Computed values

[LAK on r²SCAN geometries] glassy InGaZnO₄, O atom (bonded to 2 In, 1 Ga and 1 Zn; 3.45 Å from the defect) at an O vacancy (charge 0; the missing O was bonded to 1 In and 3 Zn; nearest metals In at 1.6 Å, Zn at 1.8 Å, Zn at 2.2 Å, Zn at 2.6 Å and In at 3.2 Å) (remark: such values missed their lab check; a learned potential made the glass): quadrupole coupling C_Q of ¹⁷O = -2.17 MHz